Calculated properties

harmonic transition-state theory on optB88-vdW//rev-vdW-DF2 gives the reaction Ni(iPr-amd)* + H* → Ni* + HiPr-amd* on Al-terminated NiAl(100) (HiPr-amd: N,N'-diisopropylacetamidine, iPr-amd: N,N'-diisopropylacetamidinate) (remark: the same calculation in rev-vdW-DF2 missed its lab check on barriers) a log₁₀(k_1/s⁻¹), forward step, per site with θ = 1 for each adsorbed reactant, T = 200 °C of -2.1, a log₁₀(k_1/s⁻¹), forward step, per site with θ = 1 for each adsorbed reactant, T = 300 °C of 0.6, a log₁₀(k_1/s⁻¹), forward step, per site with θ = 1 for each adsorbed reactant, T = 400 °C of 2.5 and a lg(k_rev/s⁻¹) at 300 °C, site-normalised, unit coverages of 4.6.
harmonic transition-state theory on rev-vdW-DF2 gives the reaction Mo(N(CH3)2)4* + H* → Mo(N(CH3)2)3* + HN(CH3)2* on Si-terminated tetragonal MoSi2(112) (remark: this method missed its lab check on barriers; the surface itself rearranges; the barrier may be far too high, as the path may not begin at the reactant's lowest pose; only an estimate, as no saddle converged; further bonds break past the saddle) a log₁₀(k_1/s⁻¹), forward step, per site with θ = 1 for each adsorbed reactant, T = 200 °C of -3.2, a log₁₀(k_1/s⁻¹), forward step, per site with θ = 1 for each adsorbed reactant, T = 300 °C of -0.1, a log₁₀(k_1/s⁻¹), forward step, per site with θ = 1 for each adsorbed reactant, T = 400 °C of 2.0 and a lg(k_rev/s⁻¹) at 300 °C, site-normalised, unit coverages of -17.8.
harmonic transition-state theory on optB88-vdW//rev-vdW-DF2 gives the reaction Cu(hfac)(cod)* → Cu(hfac)* + cod* on Al-terminated θ-CuAl2(001) precovered with 13.7 H per nm² (1.83 nm² cell, cod: 1,5-cyclooctadiene, hfac: hexafluoroacetylacetonate) (remark: the same calculation in rev-vdW-DF2 missed its lab check on clean surfaces' barriers; the surface itself rearranges; the layer rearranges into a higher form than its reference, and a lower one may exist; an adsorbed state may be short-lived; it may split as it lands; the barrier may be too high, as the path starts above the reactants' lowest state; may include a further rebuilding of the surface; the path may rise further; only an estimate, as no saddle converged; may be too fast, as any rise to the separated fragments isn't counted; further bonds break past the saddle) a log10 of the forward rate coefficient in s⁻¹ at 200 °C of 0.7, a log10 of the forward rate coefficient in s⁻¹ at 300 °C of 2.8 and a log10 of the forward rate coefficient in s⁻¹ at 400 °C of 4.3.
harmonic transition-state theory on RPBE//rev-vdW-DF2 gives the reaction CO2* → CO* + O* on Rh(211) precovered with 9.4 CO per nm² (1.07 nm² cell) (remark: the reactant is unbound in this method, so this means little) a log10 of the forward rate coefficient in s⁻¹ at 200 °C of -13.1, a log10 of the forward rate coefficient in s⁻¹ at 300 °C of -8.9 and a log10 of the forward rate coefficient in s⁻¹ at 400 °C of -5.9.
harmonic transition-state theory on RPBE//rev-vdW-DF2 gives Ni(PF3)2* → Ni(PF3)* + PF3* on Al-terminated Ni2Al3(10-11) a log10 of the forward rate coefficient in s⁻¹ at 200 °C of 0.4, a log10 of the forward rate coefficient in s⁻¹ at 300 °C of 2.6 and a log10 of the forward rate coefficient in s⁻¹ at 400 °C of 4.1.
harmonic transition-state theory on r²SCAN+rVV10//rev-vdW-DF2 predicts that the surface reaction CH3CH_ads → CH3_ads + CH_ads over Ir(100) (remark: the same calculation in rev-vdW-DF2 missed its lab check on barriers) has a log10 of the forward rate coefficient in s⁻¹ at 200 °C of 1.1, a log10 of the forward rate coefficient in s⁻¹ at 300 °C of 3.2, a log10 of the forward rate coefficient in s⁻¹ at 400 °C of 4.6 and a lg(k_rev/s⁻¹) at 300 °C, site-normalised, unit coverages of -3.6.
harmonic transition-state theory on rev-vdW-DF2 gives the reaction Ru(C6H6)(chd)* → Ru(chd)* + C6H6* on Ru(10-15) precovered with 11.8 H per nm² (1.69 nm² cell, chd: 1,3-cyclohexadiene) (remark: this method missed its lab check on clean surfaces' barriers; an adsorbate's ring lies on the surface, and has nearly left its metal; may be too fast, as any rise to the separated fragments isn't counted) a log10 of the forward rate coefficient in s⁻¹ at 200 °C of 9.2, a log10 of the forward rate coefficient in s⁻¹ at 300 °C of 10.0 and a log10 of the forward rate coefficient in s⁻¹ at 400 °C of 10.5.
harmonic transition-state theory on optB88-vdW//rev-vdW-DF2 gives the splitting of surface-bound WF6 into adsorbed WF5 and one fluorine adatom on the silicon-terminated (112) face of tetragonal WSi2 precovered with 4.8 iodine atoms per square nanometer (1.24 nm² cell) (remark: the same calculation in rev-vdW-DF2 missed its lab check on clean surfaces' barriers; the surface itself rearranges; the layer rearranges into a higher form than its reference, and a lower one may exist; the barrier may be far too high, as the top wasn't joined to the reactant; no saddle, as the path falls straight to the products; may be too fast, as any rise to the separated fragments isn't counted) a log10 of the forward rate coefficient in s⁻¹ at 200 °C of 4.1, a log10 of the forward rate coefficient in s⁻¹ at 300 °C of 5.4, a log10 of the forward rate coefficient in s⁻¹ at 400 °C of 6.4 and a log10 of the reactive sticking coefficient at 300 °C, neglecting site blocking by the layer of -7.4.
harmonic transition-state theory on r²SCAN+rVV10//rev-vdW-DF2 predicts that the reaction Ni(CH2CHCH2)(Cp)* → Ni(CH2CHCH)(Cp)* + H* on Ni/Si-terminated NiSi(111) precovered with 2.6 H per nm² (1.16 nm² cell) (remark: the same calculation in rev-vdW-DF2 missed its lab check on clean surfaces' barriers; the layer rearranges into a higher form than its reference, and a lower one may exist; the surface itself rearranges; may be too fast, as any rise to the separated fragments isn't counted) has a log10 of the forward rate coefficient in s⁻¹ at 200 °C of 3.1, a log10 of the forward rate coefficient in s⁻¹ at 300 °C of 4.8 and a log10 of the forward rate coefficient in s⁻¹ at 400 °C of 6.0.
harmonic transition-state theory on RPBE//rev-vdW-DF2 predicts that the reaction TiCp2* → Ti(cyclo[CCHCHCHCH])(Cp)* + H* on Si-terminated C49-TiSi2(021) (axes a < c < b) (remark: the surface itself rearranges) has a log10 of the forward rate coefficient in s⁻¹ at 200 °C of 10.6, a log10 of the forward rate coefficient in s⁻¹ at 300 °C of 11.0, a log10 of the forward rate coefficient in s⁻¹ at 400 °C of 11.3 and a lg(k_rev/s⁻¹) at 300 °C, site-normalised, unit coverages of 2.1.
harmonic transition-state theory on r²SCAN+rVV10//rev-vdW-DF2 predicts that the reaction Hf(N(CH3)2)2* + H* → Hf(N(CH3)2)* + HN(CH3)2* on Hf/N-terminated HfN(100) (remark: the same calculation in rev-vdW-DF2 missed its lab check on barriers; the saddle is only one stage's, and another may be higher; a much lower path may exist; DFT didn't follow the whole path) has a log₁₀(k_1/s⁻¹), forward step, per site with θ = 1 for each adsorbed reactant, T = 200 °C of -16.5, a log₁₀(k_1/s⁻¹), forward step, per site with θ = 1 for each adsorbed reactant, T = 300 °C of -11.2, a log₁₀(k_1/s⁻¹), forward step, per site with θ = 1 for each adsorbed reactant, T = 400 °C of -7.6 and a lg(k_rev/s⁻¹) at 300 °C, site-normalised, unit coverages of 6.9.
harmonic transition-state theory on rev-vdW-DF2 predicts that the reaction Al(CH3)2Cl* → Al(CH3)2* + Cl* on Al-terminated γ-TiAl(110) precovered with 17.5 Al per nm² (1.37 nm² cell) (remark: this method missed its lab check on clean surfaces' barriers; an adsorbed state may be short-lived; may be too fast, as any rise to the separated fragments isn't counted) has a log10 of the forward rate coefficient in s⁻¹ at 200 °C of 10.4, a log10 of the forward rate coefficient in s⁻¹ at 300 °C of 10.9 and a log10 of the forward rate coefficient in s⁻¹ at 400 °C of 11.4.